We ran HSE06 on Ca on Ga's site in β-Ga2O3 in C2/m (on the 4i site with 6 O neighbours at a mean 2.00 Å) and found that its minimum Ca–O interatomic distance in charge state +1 is 2.09 Å, its Ca dopant offset from the lattice site at q = +1 is 0.15 Å, its minimum Ca–O interatomic distance in charge state 0 is 2.18 Å, its Ca dopant offset from the lattice site at q = 0 is 0.10 Å, its minimum Ca–O interatomic distance in charge state -1 is 2.14 Å and its Ca dopant offset from the lattice site at q = -1 is 0.09 Å. When a Ca substitutional on Mg in MgO (magnesia) is calculated with r2SCAN, the minimum Ca–O interatomic distance in charge state 0 is 2.23 Å and the Ca dopant offset from the lattice site at q = 0 is 0.00 Å. We ran r2SCAN on a Ca substitutional on Sn in ordered inverse spinel zinc orthostannate in P4122, tetragonal and found that its minimum Ca–O interatomic distance in charge state -1 is 2.25 Å, its Ca dopant offset from the lattice site at q = -1 is 0.05 Å, its minimum Ca–O interatomic distance in charge state -2 is 2.23 Å and its Ca dopant offset from the lattice site at q = -2 is 0.08 Å. We ran r2SCAN on a Ca substitutional on Nb in ζ-niobia and found that its minimum Ca–O interatomic distance in charge state -1 is 2.14 Å, its Ca dopant offset from the lattice site at q = -1 is 0.30 Å, its minimum Ca–O interatomic distance in charge state -3 is 2.16 Å and its Ca dopant offset from the lattice site at q = -3 is 0.09 Å. When a Ca substitutional on In in bixbyite indium sesquioxide (Wyckoff position 24d, coordinated by 6 O at an average distance of 2.19 Å) is calculated with HSE06 (remark: this charge state isn't settled), the minimum Ca–O interatomic distance in charge state +1 is 2.23 Å, the Ca dopant offset from the lattice site at q = +1 is 0.19 Å, the minimum Ca–O interatomic distance in charge state -1 is 2.24 Å and the Ca dopant offset from the lattice site at q = -1 is 0.01 Å. We ran HSE06 on a Ca substitutional on Zn in rhombohedral ZnInGaO4 (indium gallium zinc oxide) in R3m, rhombohedral (remark: this charge state isn't settled) and found that its minimum Ca–O interatomic distance in charge state 0 is 2.16 Å and its Ca dopant offset from the lattice site at q = 0 is 0.02 Å. When a Ca substitutional on Sn in cassiterite (stannic oxide) is calculated with DD-RSH-CAM, the minimum Ca–O interatomic distance in charge state -2 is 2.22 Å and the Ca dopant offset from the lattice site at q = -2 is 0.00 Å. We ran HSE06 on Ca on Zr's site in ZrO2 in P42/nmc and found that its minimum Ca–O interatomic distance in charge state 0 is 2.23 Å, its Ca dopant offset from the lattice site at q = 0 is 0.04 Å, its minimum Ca–O interatomic distance in charge state -2 is 2.27 Å and its Ca dopant offset from the lattice site at q = -2 is 0.00 Å. We ran DD-RSH-CAM on a Ca substitutional on Cu in cubic Cu2O (dicopper oxide) in Pn-3m, cubic and found that its minimum Ca–O interatomic distance in charge state +1 is 2.18 Å, its Ca dopant offset from the lattice site at q = +1 is 1.05 Å, its minimum Ca–O interatomic distance in charge state 0 is 2.18 Å and its Ca dopant offset from the lattice site at q = 0 is 1.02 Å. We ran r2SCAN on a Ca substitutional on Si in α-quartz silicon dioxide (remark: this charge state isn't settled) and found that its minimum Ca–O interatomic distance in charge state 0 is 2.15 Å, its Ca dopant offset from the lattice site at q = 0 is 1.53 Å, its minimum Ca–O interatomic distance in charge state -1 is 2.08 Å, its Ca dopant offset from the lattice site at q = -1 is 0.58 Å, its minimum Ca–O interatomic distance in charge state -2 is 2.14 Å and its Ca dopant offset from the lattice site at q = -2 is 0.29 Å.